Calculated properties

Formula & Case & Theory & Remark & Result \\
\hline
(1̄11) facet of monoclinic HfO₂ bearing 2.3 terminal and 2.3 bridging hydroxyl (OH) groups per square nanometer & MoO2Cl2 adsorbed on a full inhibitor layer of butanethiol (bound by BuSH + OH* → C4H9S* + H2O; 3.8 per nm²), 1.31 nm² cell, gas at 10 Pa & transition-state theory on r2SCAN+rVV10 & not checked against measurements; with estimated vibrations & log10 of the equilibrium fractional coverage by the intact molecule, ignoring reactions (400 °C) -4.9 \\
bare Ru(101̄0) slab & reaction [C5H14NSi]* + Hf(NMe2)4 → NMe2* + [C5H14NSi]Hf(NMe2)3* (Hf(NMe2)4 = tetrakis(dimethylamido)hafnium) at a full inhibitor layer of (dimethylamino)trimethylsilane (bound by SiMe3(NMe2) → SiC5H14N* + ½ H2; 2.2 per nm²), 0.92 nm² cell, gas at 10 Pa & transition-state theory on rev-vdW-DF2//r2SCAN+rVV10 & not checked against measurements; a structure isn't fully relaxed; crowded by its periodic images; from a constrained structure, not a true saddle; its electronic state is in doubt; r2SCAN+rVV10's magnetism here may be an artefact; the final products' energy is unknown; with estimated vibrations & log10 of the net rate per site in s⁻¹, ignoring competing reactions (150 °C) -38.6; log10 of the net rate per site in s⁻¹, ignoring competing reactions (250 °C) -32.6; log10 of the net rate per site in s⁻¹, ignoring competing reactions (350 °C) -28.4 \\
θ-TaN(0001) (full NH layer at the lattice positions of the next N) & bis(ethylcyclopentadienyl)ruthenium adsorbed, 0.89 nm² cell & r2SCAN+rVV10 & a structure isn't fully relaxed; crowded by its periodic images & change in the cell's dipole moment on adsorption (positive if its positive end points outward) 0.00 e Å; change in work function on adsorption 0.02 eV; zero-point correction to the adsorption energy 0.01 eV; harmonic entropy of adsorption (250 °C, 1 bar) -185 J/(mol K) \\
bare W(110) & reaction Mo(cht)(CO)3 → Mo(cht)(CO)2* + CO* (Mo(cht)(CO)3 = tricarbonyl(cycloheptatriene)molybdenum) at a full inhibitor layer of butanethiol (bound by BuSH → C4H9S* + ½ H2; 6.1 per nm²), 1.48 nm² cell, gas at 10 Pa & transition-state theory on optB88-vdW//r2SCAN+rVV10 & not checked against measurements; from a constrained structure, not a true saddle; its electronic state is in doubt; the final products' energy is unknown; the inhibitors move aside, over an unknown barrier; with estimated vibrations & log10 of the net rate per site in s⁻¹, ignoring competing reactions (150 °C) -92.6; log10 of the net rate per site in s⁻¹, ignoring competing reactions (250 °C) -75.8; log10 of the net rate per site in s⁻¹, ignoring competing reactions (350 °C) -64.3 \\